BaReO3Cl3 (#4) by r2SCAN+rVV10 → crystal density 4.49 g/cm³, signed distance to the hull of all other phases (positive above) 31 meV/atom, cohesive energy Ec 4.88 eV atom⁻¹
U3HfSb5 (#193) by GGA-PBE → crystal density 10.91 g/cm³, signed distance to the hull of all other phases (positive above) -65 meV/atom, cohesive energy Ec 4.70 eV atom⁻¹, total density of states (TDOS) at EF 1.84 per eV per atom